Hg2Mo2O7 [P-1], at 300 K by DFT (r2SCAN) -> a-axis lattice thermal conductivity 2.7 W m-1 K-1, phonon thermal conductivity along b 1.8 W m-1 K-1, lattice thermal conductivity along the c axis 2.5 W m-1 K-1
Ba3Nb2O9V [P-3m1], at 600 K by r2SCAN+U -> phonon thermal conductivity (κph) 3.7 W m-1 K-1, isotope-pure lattice thermal conductivity (LTC) 3.7 W m-1 K-1, lattice thermal conductivity of a polycrystal with 100 nm grains 2.8 W m-1 K-1, lattice thermal diffusivity αL 1.3 mm²/s, isochoric volumetric heat capacity 2.86 MJ/(m³ K), heat-capacity-weighted mean anharmonic linewidth relative to frequency (%) 3.9
BaCuP [P-6m2], at 600 K by DFT (r2SCAN) -> phonon thermal conductivity (κph) 2.0 W m-1 K-1, isotope-pure lattice thermal conductivity (LTC) 2.1 W m-1 K-1, lattice thermal conductivity of a polycrystal with 100 nm grains 1.6 W m-1 K-1, lattice thermal diffusivity αL 1.2 mm²/s, isochoric volumetric heat capacity 1.76 MJ/(m³ K), heat-capacity-weighted mean anharmonic linewidth relative to frequency (%) 5.9
yttrium orthoscandate [Ibca], at 300 K by DFT (r2SCAN) -> a-axis lattice thermal conductivity 7.7 W m-1 K-1, phonon thermal conductivity along b 7.7 W m-1 K-1, lattice thermal conductivity along the c axis 6.9 W m-1 K-1; vs measured: YScO3 (cubic sesquioxide, Ia-3): thermal conductivity 4.1 W/(m K) (single crystal, undoped)
copper(II) niobate [Pbcn], at 600 K by DFT (r2SCAN) -> phonon thermal conductivity (κph) 2.7 W m-1 K-1, isotope-pure lattice thermal conductivity (LTC) 2.7 W m-1 K-1, lattice thermal conductivity of a polycrystal with 100 nm grains 2.4 W m-1 K-1, lattice thermal diffusivity αL 0.79 mm²/s, isochoric volumetric heat capacity 3.37 MJ/(m³ K), heat-capacity-weighted mean anharmonic linewidth relative to frequency (%) 4.4
P-aurous bromide, at 300 K by r2SCAN+rVV10 -> phonon thermal conductivity (κph) 0.82 W m-1 K-1, isotope-pure lattice thermal conductivity (LTC) 0.82 W m-1 K-1, lattice thermal conductivity of a polycrystal with 100 nm grains 0.75 W m-1 K-1, lattice thermal diffusivity αL 0.55 mm²/s, isochoric volumetric heat capacity 1.48 MJ/(m³ K), heat-capacity-weighted mean anharmonic linewidth relative to frequency (%) 5.2
CoIn2O8Te [Cmmm], at 600 K by r2SCAN+U -> a-axis lattice thermal conductivity 5.5 W m-1 K-1, phonon thermal conductivity along b 3.8 W m-1 K-1, lattice thermal conductivity along the c axis 5.0 W m-1 K-1
BaCaSi [Pnma], at 600 K by DFT (r2SCAN) -> a-axis lattice thermal conductivity 0.91 W m-1 K-1, phonon thermal conductivity along b 1.1 W m-1 K-1, lattice thermal conductivity along the c axis 0.98 W m-1 K-1
monoclinic digallium trisulfide, at 300 K by DFT (r2SCAN) -> phonon thermal conductivity (κph) 8.0 W m-1 K-1, isotope-pure lattice thermal conductivity (LTC) 8.0 W m-1 K-1, lattice thermal conductivity of a polycrystal with 100 nm grains 4.0 W m-1 K-1, lattice thermal diffusivity αL 4.8 mm²/s, isochoric volumetric heat capacity 1.67 MJ/(m³ K), heat-capacity-weighted mean anharmonic linewidth relative to frequency (%) 1.0
spiroffite-type Co2O8Te3, at 600 K by r2SCAN+U -> phonon thermal conductivity (κph) 1.6 W m-1 K-1, isotope-pure lattice thermal conductivity (LTC) 1.6 W m-1 K-1, lattice thermal conductivity of a polycrystal with 100 nm grains 1.4 W m-1 K-1, lattice thermal diffusivity αL 0.59 mm²/s, isochoric volumetric heat capacity 2.62 MJ/(m³ K), heat-capacity-weighted mean anharmonic linewidth relative to frequency (%) 6.2
CuF4Na2 [P21/c], at 300 K by DFT (r2SCAN) -> phonon thermal conductivity (κph) 2.3 W m-1 K-1, isotope-pure lattice thermal conductivity (LTC) 2.3 W m-1 K-1, lattice thermal conductivity of a polycrystal with 100 nm grains 2.0 W m-1 K-1, lattice thermal diffusivity αL 0.75 mm²/s, isochoric volumetric heat capacity 3.03 MJ/(m³ K), heat-capacity-weighted mean anharmonic linewidth relative to frequency (%) 5.2
O7Si2SrZr [P21/c], at 600 K by DFT (r2SCAN) -> a-axis lattice thermal conductivity 2.1 W m-1 K-1, phonon thermal conductivity along b 1.7 W m-1 K-1, lattice thermal conductivity along the c axis 2.1 W m-1 K-1
BLa3O9W [P63], at 300 K by DFT (r2SCAN) -> phonon thermal conductivity (κph) 1.4 W m-1 K-1, isotope-pure lattice thermal conductivity (LTC) 1.5 W m-1 K-1, lattice thermal conductivity of a polycrystal with 100 nm grains 1.2 W m-1 K-1, lattice thermal diffusivity αL 0.63 mm²/s, isochoric volumetric heat capacity 2.27 MJ/(m³ K), heat-capacity-weighted mean anharmonic linewidth relative to frequency (%) 3.6
CrLiS2 [P-3m1], at 600 K by DFT (r2SCAN) -> a-axis lattice thermal conductivity 6.0 W m-1 K-1, phonon thermal conductivity along b 6.0 W m-1 K-1, lattice thermal conductivity along the c axis 1.3 W m-1 K-1
Cu2MgSiSeS3 [Cm], at 600 K by DFT (r2SCAN) -> phonon thermal conductivity (κph) 2.5 W m-1 K-1, isotope-pure lattice thermal conductivity (LTC) 2.5 W m-1 K-1, lattice thermal conductivity of a polycrystal with 100 nm grains 1.5 W m-1 K-1, lattice thermal diffusivity αL 1.2 mm²/s, isochoric volumetric heat capacity 2.07 MJ/(m³ K), heat-capacity-weighted mean anharmonic linewidth relative to frequency (%) 6.6
Bi4I2Ru [I4/m], at 300 K by r2SCAN+rVV10 -> a-axis lattice thermal conductivity 0.53 W m-1 K-1, phonon thermal conductivity along b 0.53 W m-1 K-1, lattice thermal conductivity along the c axis 1.7 W m-1 K-1